crystal  symmetry  functional  formation energy [eV/atom]
NbAs2 (niobium diarsenide)  C2/m  SevenNet-0 (machine-learned potential)  -0.54